Within DFT-HSE06, missing O atom near the interface of a HfO2 film on Si(001) (6.5 Å into the amorphous HfO2 from interface 1, the upper (001) face of Si against HfO2, at a site bonded to 3 Hf) (remark: one site in one model; this method missed its lab check) is found to have a one third of the trace of the 177Hf hyperfine tensor A, atom with the most spin, charge state +1 of 136.6 MHz.